bare Cu(111) versus amorphous Si₃N₄ with 4.3 NH₂ and 4.3 NH per nm², initial uptake of tetrakis(tert-butoxo)hafnium after the inhibitor 3-hexyne (100 Pa; a layer with a one-molecule gap in each cell wherever it stays), precursor pressure of 10 Pa / transition-state theory on r2SCAN+rVV10 (no better than guessing on published processes) (remark: this method missed its lab check on sticking probabilities; first steps on ideal surfaces, not a film's selectivity; one patch of a glass that a learned potential made; the slab has a lower form; this approach missed its lab check on selectivity; uptake on Cu(111) is rough) / lg of the substrate-to-substrate uptake rate ratio, Cu(111) divided by Si₃N₄, T = 250 °C: -13.8 / lg of the substrate-to-substrate uptake rate ratio, Cu(111) divided by Si₃N₄, T = 350 °C: -11.3